Calculated properties

1. kyanite (Al2SiO5), ε_[001] = -1.5%, uniaxial: SevenNet-0+D3(BJ) (machine-learned potential) strain energy per atom 1.834 meV/atom, axial stress under uniaxial loading (tensile positive) -4.178 GPa